Computed values

orthorhombic SrSi2B2O8 (space group No. 62)
functional: r2SCAN meta-GGA
modulus of rigidity: 63 GPa
Young's modulus (Y): 155 GPa

Ca3Ni4Si4 (space group I-43m), (321) surface, no spin
functional: r2SCAN meta-GGA
surface energy: 1.40 J/m^2

Al4SiC4 (space group P63mc)
functional: r2SCAN+rVV10
magnetic moment: 0.00 μB per atom

perovskite thulium cobaltite
functional: r2SCAN+U
bulk modulus K: 231 GPa

ErFeSi (space group P4/nmm)
functional: r2SCAN meta-GGA
spectral bandwidth of optical hyperbolicity: 0.00 eV
metric chroma (C*): 7
color coordinate L*: 72
a*: 5
CIELAB b*: 5
minimum plasma frequency over polarization directions: 1.82 eV

hexagonal Pd2BiTe (space group No. 187)
functional: r2SCAN with spin-orbit coupling
average spin splitting at the Fermi level (r2SCAN): 119 meV

Ga2TeSe2 (space group I41md)
functional: HSE06 hybrid DFT
theoretical minimum vertical gap between the valence and conduction bands: 2.66 eV
theoretical E_gap with SO coupling: 2.32 eV

cubic TiV2O7 (space group No. 205)
functional: HSE06 hybrid DFT
atomic volume: 15.6 A^3/atom